ordered Hf0.5Ti0.5As0.5P0.5 [P-3m1, No. 164] by r2SCAN -> density of electronic states g(E) within roughly 0.4 eV on either side of the Fermi level 0.335 states/eV per atom
intermetallic MgRh2Al [Fm-3m, No. 225], neutral point defect O_{i}, 32-atom supercell by LDA -> density of electronic states g(E) within roughly 0.4 eV on either side of the Fermi level 0.299 states/eV per atom
C15 NbCr2 [Fd-3m], Pb substituting for Cr, 1 in 16 by r2SCAN-L -> density of electronic states g(E) within roughly 0.4 eV on either side of the Fermi level 1.002 states/eV per atom
NaAuGe (sodium gold germanide) [Imm2, No. 44], neutral point defect V_{Au}, 24-atom supercell by PBEsol -> density of electronic states g(E) within roughly 0.4 eV on either side of the Fermi level 0.296 states/eV per atom
intermetallic Ta5Mo3 [P4/mmm, No. 123] by r2SCAN -> density of electronic states g(E) within roughly 0.4 eV on either side of the Fermi level 0.897 states/eV per atom
IrPdGe2 (iridium palladium germanide) [Pmn2_1, No. 31] by HSE06 -> density of electronic states g(E) within roughly 0.4 eV on either side of the Fermi level 0.144 states/eV per atom
Ni5CuGe2 (nickel copper germanide) [Pbam, No. 55], point defect Si_{Ge}, 1 out of 8 by r2SCAN -> density of electronic states g(E) within roughly 0.4 eV on either side of the Fermi level 0.488 states/eV per atom
Mg2NiS2O2 [Cmmm, No. 65] by TPSS -> density of electronic states g(E) within roughly 0.4 eV on either side of the Fermi level 0.294 states/eV per atom, spin polarisation near the Fermi level 28.51 %, maximum spin magnetic moment on a single atom 0.657 Bohr magnetons
intermetallic Pd4Ag2Cu3 [C2/m, No. 12] by HSEsol -> density of electronic states g(E) within roughly 0.4 eV on either side of the Fermi level 0.269 states/eV per atom
Sc4CNO2 [I4/mmm, No. 139], neutral point defect V_{C}, 40-atom supercell by r2SCAN -> density of electronic states g(E) within roughly 0.4 eV on either side of the Fermi level 0.219 states/eV per atom
CrB-type NiB by PBEsol+U -> density of electronic states g(E) within roughly 0.4 eV on either side of the Fermi level 0.263 states/eV per atom
HfZr5Al6 [Ima2], far pair by HSE06 -> density of electronic states g(E) within roughly 0.4 eV on either side of the Fermi level 0.518 states/eV per atom